r2SCAN on r2SCAN+rVV10 geometries predicts that 2H-WSe2 (space group P63/mmc) with Cl replacing 2.08% of the Se atoms (6.7×10²⁰ cm⁻³) (layered crystal in bulk form, neutral dopant superlattice, r2SCAN+rVV10 cell parameters of the undoped host, SOC excluded) (remark: not checked against measurements) has a shift on doping of the lowest level into which the conduction band edge splits of -0.116 eV, a spectral weight of the lowest level into which the conduction band edge splits of 46 %, a shift on doping of the second-lowest level into which the conduction band edge splits of -0.013 eV and a spectral weight of the second-lowest level into which the conduction band edge splits of 44 %. r²SCAN gives Na_Zn substitutional defect at a 30° Shockley partial with Zn core in ZnTe [F-43m] (Burgers vector 1/6⟨112⟩, line along ⟨110⟩, glide plane (111), core structure: glide set, unreconstructed, one defect per 17.3 Å of line) a distance from Na to its nearest atom (in the bulk, charge -1) of 2.87 Å and a Löwdin charge of Na (in the bulk, charge -1) of 0.58 e. harmonic transition-state theory on r2SCAN+rVV10//rev-vdW-DF2 gives CH3CCCCH2* → CH3CC* + CH2C* on the Al/Rh-terminated RhAl(110) surface with 15.8 preadsorbed Al atoms/nm² (in-plane cell area 1.01 nm²) (remark: the same calculation in rev-vdW-DF2 missed its lab check on clean surfaces' barriers; the surface itself rearranges; only an estimate, as no saddle converged) a log10 of the forward rate constant in s⁻¹ (200 °C) of 4.2, a log10 of the forward rate constant in s⁻¹ (300 °C) of 5.7, a log10 of the forward rate constant in s⁻¹ (400 °C) of 6.8 and a log10 of the backward rate constant in s⁻¹ (300 °C, per site at unit coverages) of 4.5. HSE gives the silicon–titanium complex (Si_Zr–Ti_Zr) in monoclinic ZrO2 [P21/c] (charge +1, spin 1/2, about C1 symmetry, nucleus: Zr with 7 O at 2.02 to 2.46 Å, 2.12 Å from the atom with the most spin) (remark: a lower, rearranged state exists; the isotropic part lacks core polarization) an axial ⁹¹Zr hyperfine coupling b (A∥ = a + 2b) of 0.73 MHz.